Computed values

| Crystal | Symmetry | Case | Method | Remark | Result |
|---|---|---|---|---|---|
| CoSi₂ | Fm3̄m | CaF2-type, under pure shear stress on (111) along [1̄1̄2] | r2SCAN | past the first instability in r2SCAN | min. Si-Si distance at max. stress (neighbors defined at zero strain) 2.47 angstrom; largest separation of initially neighboring silicon atoms at the highest stress reached 3.74 angstrom; minimum Co–Si distance at maximum stress among atoms that are neighbors in the unstrained crystal 2.28 angstrom; longest Co-Si distance at maximum stress among pairs that are neighbours in the undeformed lattice 2.52 angstrom |
| (321) twin interface in C11b WSi₂ | - | - | r2SCAN | - | smallest distance between two Si atoms 2.36 angstrom; shortest Si–W interatomic distance 2.40 angstrom; smallest distance between two W atoms 3.11 angstrom |
| Σ3 (557̄)/(1̄1̄3)[11̄0] asymmetric tilt boundary in a diamond-cubic Si bicrystal | - | - | r2SCAN | a lower structure may exist; the boundary was relaxed in a higher electronic state | smallest Si-Si interatomic spacing 2.28 angstrom |
| NiSi | Pnma | MnP-type structure, axes b < a < c, in uniaxial strain normal to (100), lateral lattice held | r2SCAN | - | min. Si-Si distance at max. stress (neighbors defined at zero strain) 2.88 angstrom; largest separation of initially neighboring silicon atoms at the highest stress reached 2.88 angstrom |
| MoSi2 | I4/mmm | C11b structure, in shear on (001) along [100], other stresses relaxed | r2SCAN | - | min. Si-Si distance at max. stress (neighbors defined at zero strain) 2.43 angstrom; largest separation of initially neighboring silicon atoms at the highest stress reached 3.02 angstrom; minimum Mo–Si distance at maximum stress among atoms that are neighbors in the unstrained crystal 2.49 angstrom; longest Mo-Si distance at maximum stress among pairs that are neighbours in the undeformed lattice 2.83 angstrom |